Simulation summary

Task: estimate the r2SCAN meta-GGA result for CoNiBeSi2 (space group P3m1).
Answer: r2SCAN resistivity of a square wire of width 8 nm at 300 K 19.6 micro-ohm cm

Q: What does r2SCAN meta-GGA give for LuAu2 (space group I4/mmm, no. 139)?
A: The r2SCAN resistivity of a square wire of width 8 nm at 300 K is 22.0 micro-ohm cm.

Q: What does r2SCAN meta-GGA give for HoNiSi3 (space group Cmmm, no. 65)?
A: The r2SCAN resistivity of a square wire of width 8 nm at 300 K is 31.0 micro-ohm cm.

Task: estimate the r2SCAN meta-GGA result for RbPd5TlTe2 (space group P4/mmm, no. 123).
Answer: r2SCAN resistivity of a square wire of width 8 nm at 300 K 29.5 micro-ohm cm

Task: estimate the r2SCAN meta-GGA result for Ti2TcB2 (space group P4/mbm, no. 127).
Answer: r2SCAN resistivity of a square wire of width 8 nm at 300 K 15.9 micro-ohm cm

Q: What does r2SCAN meta-GGA give for Sr4Pt4SiP3 (space group R3, no. 146)?
A: The r2SCAN resistivity of a square wire of width 8 nm at 300 K is 235.0 micro-ohm cm.

Q: What does r2SCAN meta-GGA give for ZrCuSiAs (space group P4/nmm, no. 129)?
A: The r2SCAN resistivity of a square wire of width 8 nm at 300 K is 47.6 micro-ohm cm.

Q: What does r2SCAN meta-GGA give for Zr2NH2 (space group P-3m1)?
A: The r2SCAN resistivity of a square wire of width 8 nm at 300 K is 24.5 micro-ohm cm.

Task: estimate the r2SCAN meta-GGA result for Sr3Ge2C6H3 (space group R3m, no. 160).
Answer: r2SCAN resistivity of a square wire of width 8 nm at 300 K 27.0 micro-ohm cm

Task: estimate the r2SCAN meta-GGA result for Zr2SiN (space group P63/mmc, no. 194).
Answer: r2SCAN resistivity of a square wire of width 8 nm at 300 K 32.9 micro-ohm cm

Task: estimate the r2SCAN meta-GGA result for cobalt ditelluride (space group R-3m, no. 166).
Answer: r2SCAN resistivity of a square wire of width 8 nm at 300 K 42.5 micro-ohm cm

Q: What does r2SCAN meta-GGA give for TiTaB4 (space group P6/mmm, no. 191)?
A: The r2SCAN resistivity of a square wire of width 8 nm at 300 K is 15.9 micro-ohm cm.

Task: estimate the r2SCAN meta-GGA result for ThPa3Co4Sn4 (space group I-42m, no. 121).
Answer: r2SCAN resistivity of a square wire of width 8 nm at 300 K 212.4 micro-ohm cm

Q: What does r2SCAN meta-GGA give for MoBeB (space group P63/mmc, no. 194)?
A: The r2SCAN resistivity of a square wire of width 8 nm at 300 K is 16.6 micro-ohm cm.

Task: estimate the r2SCAN meta-GGA result for Li3Pd2 (space group R-3m, no. 166).
Answer: r2SCAN resistivity of a square wire of width 8 nm at 300 K 7.1 micro-ohm cm

Task: estimate the r2SCAN meta-GGA result for Mg2PdPt4Zn3 (space group Pmmm, no. 47).
Answer: r2SCAN resistivity of a square wire of width 8 nm at 300 K 12.2 micro-ohm cm